crystal & symmetry & system & theory & remark & result \\
\hline
one N atom replacing one O atom in a-InGaZnO$_4$ at a reduced density of 5.53 g/cm³ & - & at an O site originally bonded to Ga at 1.86 Å, Zn at 1.96 Å, In at 2.11 Å & HSE06 hybrid DFT & a learned potential made the glass; not checked against measurements, and a related check on crystals missed; a single hole may be bound too weakly; one site in one model & charge-state transition level (+/0) under the CBM 0.89 eV; charge-state transition level (0/−) under the CBM 0.85 eV; charge-state transition level (+/0) referenced to the VBM 1.78 eV; charge-state transition level (0/−) referenced to the VBM 1.81 eV \\
decomposition of surface-bound SiH$_2$F$_2$ to surface-bound SiH$_2$F and fluorine adatom on Mo(110) & - & - & non-spin-polarized r2SCAN+rVV10//rev-vdW-DF2 & the same calculation in rev-vdW-DF2 missed its lab check; these minima needn't be the lowest & forward E$_b$ with the local minimum just ahead of the TS on the path as initial state 0.553 eV; reverse activation energy relative to the adjacent product-side local minimum 0.534 eV \\
antipolar orthorhombic (Pbca) HfO2 with Zr on 75% of the cation sites & - & stress-free, one quasi-random Zr24Hf8O64 cell & DFT (PBEsol) & - & theoretical E$_g$ (counting any defect levels) 3.87 eV \\
hydrogen at the Σ9 (221)[1$\bar{1}$0] symmetric tilt grain boundary in fcc rhodium & - & one solute atom per 0.87 nm² & r2SCAN meta-GGA & only its sign was checked against measurements; the host has moments that may be an artifact & Rice-Wang change in work of separation per solute atom, solute at its most stable site on either fracture surface (negative if embrittling) -0.54 eV; change in ideal work of separation per area, solute in its most stable free-surface site on either side -0.10 J/m² \\
c-C(CH$_3$)(NCH$_3$)N(CH$_3$)Si/Ru(10$\bar{1}$1) & - & - & rev-vdW-DF2 & a pose with a barely broken bond is lower; some starts fell apart, so it may be short-lived & length of the Si–N bond in the adsorbed state 1.72 Å \\
aqueous cleavage of the Si-H bond of Si(NH2)3-H (a cluster model of hydrogen-rich nitride or polysilazane) by water & - & 3 further explicit waters, in pure water, associative path & ωB97M-V/SMD//B3LYP-D4 & this method missed its lab check; probably overstates the barrier, as another protonated group would leave first & effective activation Gibbs energy at 25 °C (maximum rise above the lowest preceding minimum, reactants and off-path minima included) 88.9 kJ mol⁻¹; log10 of the Eyring rate constant per bond (s⁻¹) in pure water at 25 °C -2.8 \\
amorphous Ga-Zn-O with Ga:Zn = 1:5 & - & O atom (bonded to 1 Ga and 3 Zn; 3.39 Å from the defect) at an O vacancy (charge +2; the missing O was bonded to 4 Zn; nearest metals Zn at 1.9 Å, Zn at 2.4 Å, Zn at 2.7 Å, Zn at 2.8 Å and Ga at 3.1 Å) & r2SCAN meta-GGA & such values missed their lab check; a learned potential made the glass; includes a lasting rearrangement of the glass & electric quadrupole coupling constant C_Q of the O-17 nucleus 2.21 MHz; quadrupolar asymmetry parameter η$_Q$ 0.76 \\
Y3Ge5 & Fdd2 & r2SCAN structure, axes a < c < b & PBEsol + Boltzmann transport with a constant mean free path & the same calculation in r2SCAN missed its lab check; a component's sign depends on the scattering that is assumed; so anisotropic that a polycrystal's value can lie far from the mean & ordinary R$_H$ at 295 K (H ∥ a, low-field limit, negative if electron-like) 6.38 ×10⁻¹⁰ m³/C; normal Hall coefficient at 295 K (low field along b, negative for n-type conduction) 6.71 ×10⁻¹⁰ m³/C; weak-field ordinary Hall constant at 295 K for a c-axis field (positive if hole-like) 1.83 ×10⁻¹⁰ m³/C; orientation-averaged normal Hall coefficient at 295 K (low field, negative for n-type conduction) 4.97 ×10⁻¹⁰ m³/C \\
hydroxylated wurtzite ZnO(10-10), with 3.0 terminal OH, 3.0 bridging OH and 3.0 H2O per nm² & - & surface O atom (bonded to H and 3 Zn; donating an H bond to O; 1.6 Å below the surface's top heavy atom; one of 4 alike) & r2SCAN+rVV10 & - & length of the O–H bond 0.99 Å; smallest bond length d(O–Zn) 2.01 Å; maximum O–Zn bond length 2.04 Å; H···A contact length of the donated hydrogen bond (A = O) 1.77 Å \\
gas-phase dissociative ionization e⁻ + AsMe2(NHMe) → AsMe(NHMe)⁺ + CH3 + 2 e⁻ & - & - & r2SCAN-D4//ωB97X-D3(BJ) & not checked against measurements & thermodynamic energy threshold E$_{thr}$ at 0 K 8.95 eV \\
gas-phase dissociative electron attachment e⁻ + ZrCl4(NCMe) → ZrCl3(NCMe)⁻ + Cl & - & NCMe: acetonitrile & PBE0-D3(BJ)//ωB97X-D3(BJ) & not checked against measurements & thermodynamic energy threshold E$_{thr}$ at 0 K 2.77 eV \\
dissociative (e,2e) ionization of gas-phase Mo(C$_4$H$_6$)(CO)$_3$ to CO⁺ and neutral Mo(C$_4$H$_6$)(CO)$_2$ & - & ligand: butadiene & B2GP-PLYP-D3(BJ)//ωB97X-D3(BJ) & not checked against measurements & thermodynamic energy threshold E$_{thr}$ at 0 K 15.99 eV \\
YAl$_3$N$_4$ & Cm, #8 & O on the N site, an ordered alloy, on the 2a site with 2 Al + 2 Y neighbours at a mean 1.99 Å, with the pure elements as reservoirs & HSE06 hybrid DFT & a lower state may be missing; not checked against measurements & formation energy ΔE$_f$ with the Fermi level at the center of the bandgap -3.60 eV; favored charge state for the Fermi level at the gap center 1 e; charge-state +1 formation energy (E$_F$ at the VB maximum) -5.47 eV \\
amorphous SiO2 with 4.1 OH per nm² & - & surface O atom (bonded to Si; accepting an H bond from N, accepting an H bond from O; 0.4 Å below the adsorbate-free surface's top heavy atom) beside reacted HNEtMe (turned into C3H10N (with H from the slab, with no bond to the surface)), coverage 0.69 per nm² & r2SCAN on r2SCAN+rVV10 geometries & one small patch, and a learned potential made the glass; the surface is metastable, as it has a lower form; other products may be lower & atoms-in-molecules (AIM) charge on O in the ground state -1.52 e; Bader charge on core-ionised O, counting the hole's positive charge -0.84 e \\
Si(110), with one H on each top Si atom & - & C atom (in CHF2; bonded to H and 2 F, and to Si of the surface) of reacted CF2 (turned into CHF2 (with H from the slab, on Si)), coverage 0.80 per nm² & PBEsol ΔSCF on r2SCAN+rVV10 geometries & not checked against measurements; other products may be lower & C 1s binding energy shift relative to C bonded to 2 F in gas-phase CF$_2$ -5.28 eV \\
gaseous AsH2(OtBu) & - & name: (tert-butoxy)arsine & ωB97M-V//ωB97X-D3(BJ) & not checked against measurements & vertical IE 9.68 eV \\
Mo3Al & Pm-3n & W on Mo's site & RPBE & not checked against measurements & ΔE$_f$ relative to the most stable W site (Mo-rich limit set by E$_f$ = 0 for a native defect) 0.32 eV; ΔE$_f$ relative to the most stable W site (Al-rich limit set by E$_f$ = 0 for a native defect) 0.00 eV; ΔE$_f$ relative to the most stable W site (midpoint chemical potentials) 0.00 eV \\
amorphous In-Ga-Zn oxide (In:Ga:Zn = 5:1:3) & - & O atom (bonded to 3 In and 1 Zn at 1.95 to 2.31 Å), defect-free, quenched sample 2 & r2SCAN with semicore states & such values missed their lab check; a learned potential made the glass & electric quadrupole coupling constant C_Q of the O-17 nucleus 1.75 MHz \\
H/Si(110) surface, H-covered everywhere but the reaction site & - & reaction Cl* + H* → HCl(g) (recombinative desorption) at two bonded surface atoms (Si-Cl and Ge-H), 1.25 nm² cell & rev-vdW-DF2//r2SCAN+rVV10 & not checked against measurements & ΔE$_{rxn}$ (separated products) 2.36 eV; reaction energy, final state = products on the surface before desorption 2.11 eV; desorption energy E$_{des}$ (gaseous product) 0.25 eV \\
tetragonal P42/nmc HfO$_2$ with Y substituting 12.5% of the cation sites and charge-compensating vacancies on 3.12% of the O sites & - & clamped to the polar phase's (001) plane at 0% biaxial strain, in its own lowest orientation, one quasi-random Hf28Y4O62 cell & r2SCAN+rVV10 & not checked against measurements; the tetragonal cell is distorted, and is tetragonal only on average & ε$_∞$ (mean) 4.58 \\
W (110), bare & - & reaction HfCp(NMe2)3 → C11H22HfN3* + H* (by C-H scission; HfCp(NMe2)3 = (cyclopentadienyl)tris(dimethylamido)hafnium) at a full inhibitor layer of acetylacetone (enol) (bound by Hacac → C5H7O2* + ½ H2; 2.7 per nm²), 1.48 nm² cell, gas at 10 Pa & transition-state theory on optB88-vdW//r2SCAN+rVV10 & not checked against measurements; a product has no bond to the surface, and might desorb; with estimated vibrations & base-10 logarithm of the reverse rate coefficient in s⁻¹ at 250 °C 1.8 \\
e + RuFCl → Cl + RuF+ + 2e (dissociative ionization, gas phase) & - & - & ωB97M-V//ωB97X-D3(BJ) & not checked against measurements & thermodynamic energy threshold E$_{thr}$ at 0 K 12.43 eV \\
gaseous CClBrI & - & name: bromochloroiodomethyl radical & B2GP-PLYP-D3(BJ)//ωB97X-D3(BJ) & - & ionization energy (adiabatic) 7.67 eV \\
gas-phase dissociative ionization e⁻ + Rh(EtCp)2 → Rh(EtCp)⁺ + EtCp + 2 e⁻ & - & - & B2GP-PLYP-D3(BJ)//ωB97X-D3(BJ) & not checked against measurements & thermodynamic energy threshold E$_{thr}$ at 0 K 10.39 eV \\